Simulation summary

At the the study of adsorption in HSE06 (starting from r2SCAN's structures) level, a (112)-oriented surface of ZnBeTe2 (space group P-4m2) shows an adsorption energy E_ads of CO calculated with the HSE06 hybrid functional of -0.69 eV.
According to the study of adsorption in HSE06 (starting from r2SCAN+rVV10's structures), the (100) surface of KBa2Pu2O6F (space group Cmc21) (slab: large) has an adsorption energy E_ads of CO calculated with the HSE06 hybrid functional of -0.74 eV.
According to the study of adsorption in HSE06 (starting from r2SCAN's structures), the (001) surface of Ba3Sc2O6 (space group I4/mmm) (slab: large) has an adsorption energy E_ads of CO calculated with the HSE06 hybrid functional of -0.30 eV.
According to the study of adsorption in HSE06 (starting from r2SCAN's structures), a (01-12)-oriented surface of Ba3HfTi2O9 (space group P-3m1) (slab: large) has an adsorption energy E_ads of CO calculated with the HSE06 hybrid functional of -0.31 eV.
According to the study of adsorption in HSE06 (starting from r2SCAN's structures), a (010)-oriented surface of LaBi2CuO4Br2 (space group C222) has an adsorption energy E_ads of CO calculated with the HSE06 hybrid functional of -0.76 eV.